DFT results

At the DFT (PBEsol) level, a two-dimensional crystal of WMoS₃Se (ΔL/L0 = +1.6% along the in-plane direction orthogonal to a shortest lattice vector, other dimensions clamped) (remark: doubtful) shows a CBM depth below vacuum of 4.18 eV. According to DFT (PBEsol), a sheet of WMoTe4 has a CBM depth below vacuum of 3.67 eV. At the DFT-LDA level, a two-dimensional crystal of ordered InTe₀.₅Se₀.₅ (remark: doubtful) shows a CBM depth below vacuum of 4.26 eV. At the DFT (PBEsol) level, a two-dimensional crystal of ordered In₀.₅Ga₀.₅Se (remark: doubtful) shows a CBM depth below vacuum of 4.44 eV.